{"formula": "C5Ta2V2W", "sg": "R3m, rhombohedral", "xc": "hybrid DFT (HSE06)", "density of states within about 0.4 eV of the Fermi level [states/eV per atom]": 0.368}